Calculated properties

LDA run on MnAsO4 (space group Cmcm) finished: DOS near EF (about ±0.4 eV) = 0.159 states/eV per atom, maximum spin magnetic moment on a single atom = 3.854 Bohr magnetons
PBE run on ilmenite (TiFeO3) finished: DOS near EF (about ±0.4 eV) = 0.420 states/eV per atom, spin polarization ratio near the Fermi energy = -99.81 %, maximum spin magnetic moment on a single atom = 3.576 Bohr magnetons [measured: ordered moment 4 μB (ilmenite, for Fe)]
AM05 run on ordered Zr0.75Ti0.25C (space group Pm-3m), substitutional Cl on the C site (next to 6 Zr), 1/16 substitution finished: DOS near EF (about ±0.4 eV) = 0.234 states/eV per atom
r2SCAN run on SrAg2Si2 (space group I4/mmm), neutral Si-site vacancy, supercell of 25 atoms finished: DOS near EF (about ±0.4 eV) = 0.332 states/eV per atom
PBE+D2 run on NbMoS2Se2 (space group P-6m2), neutral Nb antisite on the Mo site, supercell of 24 atoms (remark: doubtful) finished: DOS near EF (about ±0.4 eV) = 0.524 states/eV per atom
r2SCAN run on YSe (space group I4/mmm), I substituting for Se, under -2.4% of biaxial strain in the (001) plane, 1 in 16 finished: DOS near EF (about ±0.4 eV) = 0.463 states/eV per atom
PBEsol run on ordered Zr2Ta0.5Nb0.5WC4 (space group P-1) finished: DOS near EF (about ±0.4 eV) = 0.318 states/eV per atom, alloy formation enthalpy from the C2/m parent compounds Zr2NbWC4 and Zr2TaWC4 = -0.148 meV atom⁻¹
PBE run on fluorite-type NbH2 (space group Fm-3m), neutral Nb-site vacancy, supercell of 24 atoms finished: DOS near EF (about ±0.4 eV) = 0.396 states/eV per atom
PBEsol run on Hf2CH (space group R-3m), substitutional F on the C site, 1/7 substitution finished: DOS near EF (about ±0.4 eV) = 0.444 states/eV per atom
PBEsol run on PdSe (space group P-3m1), neutral Pd-site vacancy, supercell of 36 atoms finished: DOS near EF (about ±0.4 eV) = 0.548 states/eV per atom
r2SCAN+D3(BJ) run on ordered Hf0.75Zr0.25NbN2 (space group P-6m2) finished: DOS near EF (about ±0.4 eV) = 0.353 states/eV per atom
PBEsol run on Al, neutral C interstitial defect, supercell of 27 atoms finished: DOS near EF (about ±0.4 eV) = 0.400 states/eV per atom
LDA run on ordered Mg0.5Zn0.5Se (space group P4/mmm) (remark: doubtful) finished: DOS near EF (about ±0.4 eV) = 0.148 states/eV per atom
r2SCAN+rVV10 run on CuPd2PAs (space group Pmm2) finished: DOS near EF (about ±0.4 eV) = 0.562 states/eV per atom
PBEsol run on TiHfCN (space group P4/mmm), neutral N antisite on the C site, (001) biaxial strain ε = -1% (indexed on the ordered crystal's axes), 32 atoms per cell finished: DOS near EF (about ±0.4 eV) = 0.285 states/eV per atom
LDA run on NbWTe4 (space group P-6m2), neutral W-site vacancy, supercell of 24 atoms finished: DOS near EF (about ±0.4 eV) = 0.720 states/eV per atom
PBE run on Li3AgAuF5 (space group Imm2) (remark: doubtful) finished: DOS near EF (about ±0.4 eV) = 0.173 states/eV per atom
PBE run on SrAuSi3 (space group I4mm) finished: DOS near EF (about ±0.4 eV) = 0.289 states/eV per atom
PBEsol run on Zr2VN3 (space group P-3m1), neutral vanadium-site vacancy, supercell of 24 atoms finished: DOS near EF (about ±0.4 eV) = 0.443 states/eV per atom, net μ_spin per cell = 0.005 Bohr magnetons, maximum spin magnetic moment on a single atom = 0.002 Bohr magnetons
PBE run on NbW2MoS8 (space group Pmm2), neutral O interstitial defect, supercell of 24 atoms (remark: doubtful) finished: DOS near EF (about ±0.4 eV) = 0.263 states/eV per atom
r2SCAN+rVV10 run on WMo2VS8 (space group Pmm2), substitutional As on the S site (next to 1 Mo and 2 W), doped with 12.5% arsenic (remark: doubtful) finished: DOS near EF (about ±0.4 eV) = 0.458 states/eV per atom
PBEsol run on HfTiC2 (space group Pmmn) finished: DOS near EF (about ±0.4 eV) = 0.155 states/eV per atom
rSCAN run on Li3Zn (space group Fm-3m), As substituting for Zn, 1 in 8 finished: DOS near EF (about ±0.4 eV) = 0.355 states/eV per atom
revTPSS run on B3N2P (space group P3m1), S substituting for N (site 2 of 2), 1 in 8 finished: DOS near EF (about ±0.4 eV) = 0.091 states/eV per atom